Simulation summary

- TlNaI2 (space group #123): PBEsol lowest zone-centre optic mode frequency (negative when imaginary) 22.99 1/cm
- YMo4N5 (space group #123): PET-OMAD-S (machine-learned potential) lowest zone-centre optic mode frequency (negative when imaginary) 26.73 1/cm